First-principles data

ZrMoSi (space group Pnma); LDA (remark: doubtful: it includes the strain energy of another functional's geometry); E_form -0.76 eV/atom
Sr2PbZr3F18 (space group Immm); r2SCAN; E_form -3.91 eV/atom
Mn2Co4PdPtNi8 (space group I-42m); r2SCAN (remark: doubtful: it includes the strain energy of another functional's geometry); E_form -0.06 eV/atom
BaSrZnAl (space group R3m); MACE-MPA-0 (machine-learned potential) (remark: doubtful: it relaxed to a cell whose proportions differ from the given one's by over 8%); E_form -0.18 eV/atom
TiPdSi (space group Pnma); r2SCAN+D3(BJ); E_form -0.91 eV/atom
Ba3SrZn8Al2Sn6 (space group Fmm2); HSE06; E_form -0.40 eV/atom
Na4UO5 (space group I4/m); HSE06; E_form -2.43 eV/atom; vs experimental value: formation enthalpy = -2457 kJ/mol (298.15 K, solution calorimetry)
HfZrTiNi4As4 (space group Pm); BEEF-vdW (remark: doubtful: it includes the strain energy of another functional's geometry); E_form -0.71 eV/atom
K7NaO4 (space group Imm2); MACE-MPA-0 (machine-learned potential); E_form -1.10 eV/atom
In8AlGaP6Sb4 (space group C2); PET-MAD-S 1.6 (machine-learned potential); E_form -0.29 eV/atom
Zr2Ta2MoC5 (space group Imm2); vdW-DF3-opt1 (remark: doubtful: it includes the strain energy of another functional's geometry); E_form -0.68 eV/atom
LaMn2GeSi (space group I4mm); r2SCAN (remark: doubtful); E_form -0.60 eV/atom
Cd2HgSSeTe (space group C2); PET-OMat-S (machine-learned potential); E_form -0.43 eV/atom
Zr3Co3Zn2Hg (space group Amm2); WC (remark: doubtful: it includes the strain energy of another functional's geometry); E_form -0.31 eV/atom
Ta3NbCr4B8 (space group Cm); r2SCAN; E_form -0.55 eV/atom
Ta2Te2Se (space group C2/m); r2SCAN+D3(BJ); E_form -0.56 eV/atom